According to r2SCAN meta-GGA, the complex formed by a nitrogen-for-oxygen substitution and a niobium-for-zirconium substitution in monoclinic ZrO2 (ground-state structure at each charge state q) (remark: the pair may not be bound; not checked against measurements) has a relaxation volume (charge state -2, electron reservoir at the VBM) of 5.9 Å^3 and an Ω_rel for q = -2 with E_F at the conduction-band minimum of 5.7 Å^3.
At the RPBE level, interstitial He in Co (space group Fm-3m) (ferromagnetic, most stable site, He next to 4 Co) (remark: rough, from a coarse k-mesh) shows a defect relaxation volume of 8.6 Å^3.
At the r2SCAN meta-GGA level, P on Si's site next to Ti on Si's site in 4H-SiC (space group P63mc) (in its lowest form at each charge) (remark: not checked against measurements) shows a relaxation volume (charge state +1, electron reservoir at the VBM) of 2.7 Å^3, an Ω_rel for q = +1 with E_F at the conduction-band minimum of 3.1 Å^3, a ∂E^f/∂ε_biax, (001) plane, tensile ε > 0, q = +1, E_F = VBM of -150 meV/%, a strain sensitivity of the defect formation energy under [100] uniaxial tensile stress, signed minimum over orientations (q = +1, Fermi level at VBM) of -79 meV/% and a max. dE_f/dε over orientations (uniaxial stress ∥ [100], tensile ε > 0, q = +1, E_F = E_VBM) of -47 meV/%.
According to HSE06 hybrid DFT, the complex formed by a nitrogen-for-oxygen substitution and a nitrogen-for-oxygen substitution in rutile GeO2 (space group P4_2/mnm, tetragonal) (ground-state structure at each charge state q) (remark: not checked against measurements) has a relaxation volume (charge state +2, electron reservoir at the VBM) of 12.4 Å^3, an Ω_rel for q = +2 with E_F at the conduction-band minimum of 29.3 Å^3, a ∂E^f/∂ε_biax, (001) plane, tensile ε > 0, q = +2, E_F = VBM of -262 meV/%, a strain sensitivity of the defect formation energy under [100] uniaxial tensile stress, signed minimum over orientations (q = +2, Fermi level at VBM) of -93 meV/% and a max. dE_f/dε over orientations (uniaxial stress ∥ [100], tensile ε > 0, q = +2, E_F = E_VBM) of -50 meV/%.
According to r2SCAN meta-GGA, the complex formed by a missing zinc atom and a missing zinc atom in zinc-blende ZnSe (space group F-43m, cubic) (ground-state structure at each charge state q) (remark: not checked against measurements) has a relaxation volume (charge state -2, electron reservoir at the VBM) of -15.3 Å^3, an Ω_rel for q = -2 with E_F at the conduction-band minimum of -36.4 Å^3, a (dE_f/dε_∥)_min over orientations, (001) biaxial strain, tension positive, q = -2, E_F = E_VBM of 20 meV/%, a maximum dE_f/dε over defect orientations for biaxial tensile strain in the (001) plane, q = -2, E_F at the VBM of 115 meV/%, a strain sensitivity of the defect formation energy under [110] uniaxial tensile stress, signed minimum over orientations (q = -2, Fermi level at VBM) of 5 meV/% and a max. dE_f/dε over orientations (uniaxial stress ∥ [110], tensile ε > 0, q = -2, E_F = E_VBM) of 91 meV/%.
At the HSE06 hybrid DFT level, the beryllium interstitial in zinc-blende GaAs (space group F-43m, cubic) (minimum-energy geometry along the jump path) (remark: the same calculation in r2SCAN missed its lab check) shows a relaxation volume (charge state +2, electron reservoir at the VBM) of 10.9 Å^3 and an Ω_rel for q = +2 with E_F at the conduction-band minimum of 48.4 Å^3.
According to DD-r2SCAN, the complex formed by a scandium-for-aluminum substitution and a missing nitrogen atom in wurtzite AlN (ground-state structure at each charge state q) (remark: not checked against measurements) has a relaxation volume (charge state -1, electron reservoir at the VBM) of 6.2 Å^3, an Ω_rel for q = -1 with E_F at the conduction-band minimum of -0.8 Å^3, a ∂E^f/∂ε_biax, (001) plane, tensile ε > 0, q = -1, E_F = VBM of -249 meV/%, a strain sensitivity of the defect formation energy under [100] uniaxial tensile stress, signed minimum over orientations (q = -1, Fermi level at VBM) of -119 meV/% and a max. dE_f/dε over orientations (uniaxial stress ∥ [100], tensile ε > 0, q = -1, E_F = E_VBM) of -74 meV/%.
At the r2SCAN meta-GGA level, the complex formed by a sulfur-for-nitrogen substitution and the fluorine interstitial in wurtzite GaN (space group P6_3mc, hexagonal) (ground-state structure at each charge state q) (remark: not checked against measurements) shows a relaxation volume in charge state 0 of 20.0 Å^3, a slope of the defect formation energy versus biaxial strain in the (001) plane (tensile positive) for charge state 0 of -359 meV/%, a strain derivative of the defect formation energy for uniaxial stress along [100] (tensile strain positive), charge state 0, minimum over defect orientations of -127 meV/% and a highest slope of formation energy vs. tensile strain among defect orientations, uniaxial stress along [100], charge 0 of -110 meV/%.
At the r2SCAN meta-GGA level, the complex formed by a substitutional aluminum atom and a substitutional beryllium atom in cubic diamond (C) (ground-state structure at each charge state q) shows a relaxation volume (charge state +1, electron reservoir at the VBM) of 9.5 Å^3, an Ω_rel for q = +1 with E_F at the conduction-band minimum of 10.3 Å^3, a ∂E^f/∂ε_biax, (001) plane, tensile ε > 0, q = +1, E_F = VBM of -478 meV/%, a strain sensitivity of the defect formation energy under [110] uniaxial tensile stress, signed minimum over orientations (q = +1, Fermi level at VBM) of -318 meV/% and a max. dE_f/dε over orientations (uniaxial stress ∥ [110], tensile ε > 0, q = +1, E_F = E_VBM) of -154 meV/%.
According to DFT (PBEsol), a substitutional gallium atom in alpha-Fe (remark: the same calculation in RPBE missed its lab check) has a defect relaxation volume of 1.9 Å^3, a rate of change of formation energy with (110) in-plane biaxial tensile strain of -33 meV/% and a slope of defect formation energy vs. axial tensile strain, uniaxial stress in the [100] direction of -8 meV/%.
According to HSE06 hybrid DFT, Al on Zr's site next to Ti on Hf's site in HfZrO4 (space group Pc) (an ordered alloy, in its lowest form at each charge) (remark: not checked against measurements) has a relaxation volume (charge state -1, electron reservoir at the VBM) of -4.4 Å^3, an Ω_rel for q = -1 with E_F at the conduction-band minimum of -6.1 Å^3, a ∂E^f/∂ε_biax, (001) plane, tensile ε > 0, q = -1, E_F = VBM of 85 meV/% and a strain coefficient of the formation energy for uniaxial stress along [100], tension positive, charge state q = -1, E_F = VBM of -34 meV/%.
According to HSE06 hybrid DFT, interstitial Ti in wurtzite BeO (space group P63mc) (in the lowest form on its migration path) (remark: not checked against measurements) has a relaxation volume (charge state +2, electron reservoir at the VBM) of 19.3 Å^3 and an Ω_rel for q = +2 with E_F at the conduction-band minimum of 35.3 Å^3.
According to r2SCAN meta-GGA, the V_Nb–H complex in Nb4N3 (space group I4/mmm, tetragonal) (most stable of the nonequivalent Nb vacancy sites, H neighboring 5 Nb) (remark: rough, from a coarse k-mesh) has a defect relaxation volume of -3.0 Å^3.
At the r2SCAN meta-GGA level, C on O's site next to Sr on Hf's site in HfO2 (space group Pca21) (in its lowest form at each charge) (remark: not checked against measurements) shows a relaxation volume (charge state -1, electron reservoir at the VBM) of 16.8 Å^3 and an Ω_rel for q = -1 with E_F at the conduction-band minimum of 15.1 Å^3.
At the HSE06 hybrid DFT level, the complex formed by an yttrium-for-aluminum substitution and a zirconium-for-aluminum substitution in α-Al2O3 (space group R-3c, rhombohedral) (ground-state structure at each charge state q) (remark: not checked against measurements) shows a relaxation volume (charge state -1, electron reservoir at the VBM) of 29.0 Å^3 and an Ω_rel for q = -1 with E_F at the conduction-band minimum of 20.8 Å^3.
According to HSE06 hybrid DFT, the complex formed by a germanium-for-gallium substitution and a nitrogen-for-oxygen substitution in monoclinic Ga2O3 (ground-state structure at each charge state q) (remark: not checked against measurements) has a relaxation volume in charge state 0 of 0.9 Å^3, a slope of the defect formation energy versus biaxial strain in the (001) plane (tensile positive) for charge state 0 of -26 meV/% and a ∂E_form/∂ε for [100] uniaxial loading with free lateral relaxation, tensile strain positive, charge 0 of -26 meV/%.
At the DD-r2SCAN level, the complex formed by a sodium-for-calcium substitution and a fluorine self-interstitial in fluorite CaF2 (ground-state structure at each charge state q) (remark: not checked against measurements) shows a relaxation volume (charge state +1, electron reservoir at the VBM) of 15.1 Å^3 and an Ω_rel for q = +1 with E_F at the conduction-band minimum of 26.5 Å^3.
At the DFT (PBEsol) level, the sulfur interstitial in c-BN (minimum-energy geometry along the jump path) (remark: not checked against measurements) shows a relaxation volume in charge state 0 of 19.4 Å^3.
At the DD-r2SCAN level, the complex formed by an antimony-for-tin substitution and a zinc-for-tin substitution in cassiterite (SnO2) (ground-state structure at each charge state q) (remark: not checked against measurements) shows a relaxation volume in charge state 0 of -1.1 Å^3.
According to DD-r2SCAN, the complex formed by a carbon-for-oxygen substitution and the potassium interstitial in alpha-quartz SiO2 (space group P3_221, trigonal) (ground-state structure at each charge state q) (remark: depends on the cell's size; not checked against measurements) has a relaxation volume (charge state +1, electron reservoir at the VBM) of 42.3 Å^3 and an Ω_rel for q = +1 with E_F at the conduction-band minimum of 62.9 Å^3.
According to HSE06 hybrid DFT, the complex formed by a substitutional aluminum atom and a substitutional sulfur atom in Ge-I (ground-state structure at each charge state q) has a relaxation volume in charge state 0 of 4.6 Å^3, a slope of the defect formation energy versus biaxial strain in the (001) plane (tensile positive) for charge state 0 of -27 meV/%, a strain derivative of the defect formation energy for uniaxial stress along [110] (tensile strain positive), charge state 0, minimum over defect orientations of -34 meV/% and a highest slope of formation energy vs. tensile strain among defect orientations, uniaxial stress along [110], charge 0 of 7 meV/%.
According to r2SCAN meta-GGA, fluorine diffusing interstitially in Ta2C (space group P-3m1, trigonal) (highest saddle point for diffusion in the (001) plane, F coordinated by 3 Ta and 1 C) (remark: rough, from a coarse k-mesh) has a defect relaxation volume of 9.5 Å^3.
At the r2SCAN meta-GGA level, the complex formed by a substitutional zinc atom and the iron interstitial in Si-I (ground-state structure at each charge state q) shows a relaxation volume (charge state -1, electron reservoir at the VBM) of 3.2 Å^3, an Ω_rel for q = -1 with E_F at the conduction-band minimum of 6.0 Å^3, a ∂E^f/∂ε_biax, (001) plane, tensile ε > 0, q = -1, E_F = VBM of -24 meV/%, a strain sensitivity of the defect formation energy under [110] uniaxial tensile stress, signed minimum over orientations (q = -1, Fermi level at VBM) of -18 meV/% and a max. dE_f/dε over orientations (uniaxial stress ∥ [110], tensile ε > 0, q = -1, E_F = E_VBM) of -5 meV/%.
According to DD-r2SCAN, the complex formed by a hafnium-for-yttrium substitution and an oxygen self-interstitial in cubic Y2O3 (ground-state structure at each charge state q) (remark: not checked against measurements) has a relaxation volume (charge state -2, electron reservoir at the VBM) of 3.6 Å^3 and an Ω_rel for q = -2 with E_F at the conduction-band minimum of -5.8 Å^3.
At the HSE06 hybrid DFT level, the complex formed by a silicon-on-hafnium antisite and a titanium-for-hafnium substitution in zircon-type HfSiO4 (ground-state structure at each charge state q) (remark: not checked against measurements) shows a relaxation volume in charge state 0 of -14.5 Å^3, a slope of the defect formation energy versus biaxial strain in the (001) plane (tensile positive) for charge state 0 of 455 meV/%, a strain derivative of the defect formation energy for uniaxial stress along [100] (tensile strain positive), charge state 0, minimum over defect orientations of 176 meV/% and a highest slope of formation energy vs. tensile strain among defect orientations, uniaxial stress along [100], charge 0 of 256 meV/%.
At the HSE06 hybrid DFT level, the complex formed by an aluminum-for-magnesium substitution and a nitrogen-for-oxygen substitution in MgO (space group Fm-3m, cubic) (ground-state structure at each charge state q) (remark: the pair may not be bound; not checked against measurements) shows a relaxation volume (charge state +2, electron reservoir at the VBM) of 2.8 Å^3 and an Ω_rel for q = +2 with E_F at the conduction-band minimum of 23.4 Å^3.
According to DD-r2SCAN, the complex formed by a hafnium-for-lanthanum substitution and a nitrogen-for-oxygen substitution in hexagonal La2O3 (space group P-3m1, trigonal) (ground-state structure at each charge state q) (remark: not checked against measurements) has a relaxation volume in charge state 0 of -2.9 Å^3, a slope of the defect formation energy versus biaxial strain in the (001) plane (tensile positive) for charge state 0 of 94 meV/% and a ∂E_form/∂ε for [100] uniaxial loading with free lateral relaxation, tensile strain positive, charge 0 of 18 meV/%.
At the DD-r2SCAN level, the complex formed by an aluminum-for-silicon substitution and a carbon-for-nitrogen substitution in beta-Si3N4 (ground-state structure at each charge state q) (remark: not checked against measurements) shows a relaxation volume (charge state +1, electron reservoir at the VBM) of 5.8 Å^3 and an Ω_rel for q = +1 with E_F at the conduction-band minimum of 8.1 Å^3.
According to DFT (PBEsol), the germanium interstitial in cubic ZnS (minimum-energy geometry along the jump path) (remark: a rival form or path lies close; not checked against measurements) has a relaxation volume in charge state 0 of 29.9 Å^3.
According to DD-r2SCAN, Si on Ga's site next to Si on Ga's site in zinc-blende GaP (space group F-43m) (in its lowest form at each charge) (remark: not checked against measurements) has a relaxation volume in charge state 0 of -5.1 Å^3, a minimum dE_f/dε over defect orientations for biaxial tensile strain in the (001) plane, charge state 0 of 12 meV/%, a largest (most positive or least negative) strain derivative of the formation energy among defect orientations, (001) biaxial tension, q = 0 of 75 meV/%, a strain derivative of the defect formation energy for uniaxial stress along [110] (tensile strain positive), charge state 0, minimum over defect orientations of -19 meV/% and a highest slope of formation energy vs. tensile strain among defect orientations, uniaxial stress along [110], charge 0 of 40 meV/%.
At the r2SCAN meta-GGA level, the V_Ti–I complex in TiSi (space group Pnma, orthorhombic) (I surrounded by 6 Si and 4 Ti, with matrix Si pushed off the lattice sites) (remark: rough, from a coarse k-mesh) shows a defect relaxation volume of 14.1 Å^3.
At the RPBE level, the complex formed by a substitutional manganese atom and a monovacancy in bcc W (minimum-energy geometry along the jump path) (remark: the same calculation in PBEsol missed its lab check) shows a defect relaxation volume of -8.2 Å^3.